Calculations on C2H9N4O4P (Cc) with MACE-MPA-0+D3(BJ) (machine-learned potential) yield a formation energy per atom of -0.92 eV atom⁻¹.

Calculations on HgSnBi2 (Pmmn) with HSE06 (remark: doubtful: it includes the strain energy of another functional's geometry) yield a formation energy per atom of 0.11 eV atom⁻¹.

With HSE06, we obtain for AsIn₆S₄ (Cmcm) (remark: doubtful: it includes the strain energy of another functional's geometry) a formation energy per atom of -0.35 eV atom⁻¹.

Calculations on Fe₆GeTl (P4/mmm) with PET-OMat-S (machine-learned potential) yield a formation energy per atom of 0.16 eV atom⁻¹.

With HSE06, we obtain for SSeSnZn (Pmmn) (remark: doubtful: it includes the strain energy of another functional's geometry) a formation energy per atom of -0.43 eV atom⁻¹.

Calculations on Ta4C3P (R-3m) with r²SCAN+SOC (remark: doubtful: it includes the strain energy of another functional's geometry) yield a formation energy per atom of -0.68 eV atom⁻¹.

Calculations on C₄H₁₂CdI₂N₄O₄ (Fdd2) with PBEsol (remark: doubtful: it includes the strain energy of another functional's geometry) yield a formation energy per atom of -0.60 eV atom⁻¹.

Calculations on Ta3Mo5 (R32) with LDA (remark: doubtful: it includes the strain energy of another functional's geometry) yield a formation energy per atom of 0.03 eV atom⁻¹.

With PBEsol, we obtain for AlGa₂Te₄ (Aem2) a formation energy per atom of -0.24 eV atom⁻¹.

With MACE-MPA-0 (machine-learned potential), we obtain for anti-CdCl2-type Cs2O (R-3m) a formation energy per atom of -1.08 eV atom⁻¹. Measurements on Cs2O (R-3m) find a formation enthalpy of -82.7 kcal/mol (298 K).

Calculations on NbCd3 (Pm-3m) with WC yield a formation energy per atom of 0.08 eV atom⁻¹.

With PBEsol, we obtain for Ge₂Mo₃SiZr₃ (P-62m) a formation energy per atom of -0.65 eV atom⁻¹.